Computed values

β-LiAlH4 was studied in HSE06, where its calculated energy gap equals 5.03 eV.
Within r2SCAN, Sc3CuSn3 (space group C2/m) is found to have a ⟨q_Bader⟩(Sc) of 1.46 e, a ⟨q_Bader⟩(Cu) of -0.69 e and a ⟨q_Bader⟩(Sn) of -1.23 e.
When Rb2FeF5 (Pnma) is measured, the ordered moment is 3.4 μB (for Fe, extrapolated to low temperature, non-collinear, neutron diffraction). Within r2SCAN+U, Rb2FeF5 (space group Pnma) is found to have a largest magnetic moment from the spin density integrated over an atomic sphere of 4.03 μB and a relative energy of the lowest-lying non-altermagnetic spin structure (lowest altermagnet taken as zero) of -33 meV per magnetic atom.
Within r2SCAN, AgZn2GaAl (space group P21/m) is found to have a bare Drude plasma energy of 6.47 eV, a lowest of the three principal unscreened plasma energies of 5.93 eV, a ħω of the lowest plasmon of 12.71 eV, a −ε′/ε″ (633 nm) of 0.55, a solar absorptance of an opaque sample of 25 % and a luminous transmittance of a 10 nm thick film of 13 %.
CaCuGa2Al (space group I-4m2) was studied in r2SCAN, where its average interband contribution to Im(ε) in the 800–2500 nm range equals 18.
Sc5Co2In2Ga (space group P4/mbm) was studied in r2SCAN, where its ⟨q_Bader⟩(Sc) equals 1.39 e, its ⟨q_Bader⟩(Co) equals -1.70 e, its ⟨q_Bader⟩(In) equals -0.84 e and its ⟨q_Bader⟩(Ga) equals -1.87 e.
Within r2SCAN+rVV10, C14H9LaN2O10 (space group P-1) is found to have a dE_g/dP of -89.3 meV/GPa, a calculated derivative of the band gap with respect to ln V of 1.74 eV, a calculated volume deformation potential of the minimum direct band gap of 1.15 eV and a hydrostatic bulk modulus of 19.5 GPa.
Within r2SCAN+rVV10, C12H28N4O2P2 (space group P-1) is found to have a ΔHf of -0.24 eV per atom.
C12H23N2P (space group Cmc21) was studied in r2SCAN+rVV10 shifted to the HSE06 gap, where its threshold energy for direct absorption of 1 per micrometer equals 4.62 eV, its calculated energy difference ΔE (absorption onset minus band gap) equals 0.00 eV, its threshold energy for direct absorption of 10 per micrometer equals 4.69 eV, its absorption coefficient at 589 nm from direct transitions equals 0.00 per μm and its η_max of an ideal 0.5 μm thick solar cell (direct transitions only) equals 0.0 %.
K3InAs2 (space group Ibam) was studied in r2SCAN+rVV10, where its ⟨q_Bader⟩(K) equals 0.75 e, its ⟨q_Bader⟩(In) equals 0.63 e and its ⟨q_Bader⟩(As) equals -1.44 e.
Within r2SCAN, Co3Rh2Pt2 (space group C2/m) is found to have a magnetisation μ0M of 1.05 T and a spin polarisation P(EF) of -51 %.
Pd5Pt4Ag (space group P4/mmm) was studied in r2SCAN, where its logarithmic volume derivative of the magnetic moment equals 8.18 and its hydrostatic bulk modulus equals 199 GPa.
Within r2SCAN+rVV10, Sc5Te4 (space group I4/m) (remark: elastically unstable) is found to have an elastic modulus c11 of 51.3 GPa, an elastic modulus c12 of 55.5 GPa, an elastic modulus c13 of 28.7 GPa, an elastic modulus c33 of 90.4 GPa, an elastic modulus c44 of 22.5 GPa and an elastic modulus c66 of 16.7 GPa.
Within r2SCAN, Sc2RhAg (space group P4/mmm) is found to have a principal EFG component Vzz at the Ag site of 0.60 ×10²¹ V/m² and a quadrupole asymmetry parameter for silver of 0.00.
Experiment gives Hg3Se2Br2 (C2/m) a band gap of 2.22 eV (direct). Hg3Se2Br2 (space group C2/m) was studied in r2SCAN+rVV10, where its calculated direct band gap with SOC equals 1.81 eV.
Within r2SCAN, SmRuGe (space group Pnma) is found to have a resistivity × MFP, worst axis of 36.3 ×10⁻¹⁶ Ω m².
Within r2SCAN, Ti8MoAl2 (space group C2/m) is found to have a net magnetization of 0.00 Bohr magnetons per atom.
Within r2SCAN, La2CuIn (space group P4/mmm) is found to have a mean atomic volume of 27.5 Å3/atom.
Na3LaU2N6 (space group C2/m) was studied in r2SCAN, where its effective mass of electrons equals 5.50 m_e.
Within r2SCAN, Er5Pt3 (space group P63/mcm) is found to have a minimum erbium–platinum bond distance d_min of 2.88 angstrom.
Within r2SCAN, MnAsTe (space group P21/c) is found to have a D(EF) with spin-orbit interaction of 0.22 per eV per atom.
FrMgFeF6 (space group Imma) was studied in r2SCAN+U, where its net magnetization equals 0.00 Bohr magnetons per atom.
RbReCl4 (space group Cmcm) was studied in r2SCAN + SOC, where its r2SCAN Eg w/ SOC equals 1.12 eV.
Within r2SCAN, LiPdIrF6 (space group P-31c) is found to have a hull distance of 16 meV atom⁻¹, a cohesive energy of 3.90 eV per atom, a calculated density of 6.44 g cm⁻³ and a ΔHf (incl. SOC) of -1.902 eV per atom.
Within r2SCAN, FeNiGe (space group P63/mmc) is found to have a principal EFG component Vzz at the Fe site of -5.56 ×10²¹ V/m², a quadrupole asymmetry parameter for iron of 0.48, a principal EFG component Vzz at the Ni site of 0.62 ×10²¹ V/m², a quadrupole asymmetry parameter for nickel of 0.91, a magnitude of the Ni quadrupole coupling constant of 2.42 MHz and a highest Ni NQR frequency of 1.37 MHz.
MgNiPuO6 (space group C2/c) was studied in r2SCAN+U, where its hole effective mass at 24° from the a axis equals 1.2 m_e, its hole eff. mass (4° from [101]) equals 5.8 m_e and its hole mass along the b-axis equals 18 m_e.
Within r2SCAN, BaLa2YRu (space group P4/mmm) is found to have an interband contribution to ε2 at 0.5 eV of 58, an interband contribution to ε2 at 0.75 eV of 40, an interband contribution to ε2 at 1 eV of 28, an interband contribution to ε2 at 1.25 eV of 23, an interband contribution to ε2 at 1.5 eV of 18 and an interband contribution to ε2 at 2 eV of 18.
Within r2SCAN+rVV10, Cs3SbTe4 (space group I-43m) is found to have a conduction-band density-of-states effective mass of 0.54 m_e, an effective density of states for electrons at T = 300 K of 9.9e+18 cm^-3, an energy separation to the next conduction band of 2.12 eV, a hole effective mass mp* of 1.9 m_e, an effective hole mass for density of states calculations of 3.8 m_e and a valence-band effective DOS at 300 K of 1.9e+20 cm^-3.
ZnMnCr2F8 (space group C2/m) was studied in r2SCAN+U, where its per-atom electron population of the occupied Zn(3d) states equals 10, its occupied Zn 3d band center relative to the valence band maximum equals -6.49 eV, its per-atom electron population of the occupied Mn(3d) states equals 5.1, its occupied Mn 3d band center relative to the valence band maximum equals -3.65 eV, its per-atom electron population of the occupied Cr(3d) states equals 4.3 and its occupied Cr 3d band center relative to the valence band maximum equals -1.59 eV.
Sb2Se (space group P1) was studied in r2SCAN+rVV10, where its calculated energy gap equals 0.53 eV.
Within r2SCAN+rVV10, Tl3Sc3NpSe8 (space group R-3m) is found to have a ΔHf of -1.48 eV per atom.
Within r2SCAN+rVV10, MgSn5Te6 (space group C2/m) is found to have an elastic modulus c44 of 44.1 GPa, an elastic modulus c55 of 44.3 GPa, an elastic modulus c66 of 29.6 GPa, an elastic modulus c15 of -18.9 GPa, an elastic modulus c25 of 19.7 GPa and an elastic modulus c35 of 1.0 GPa.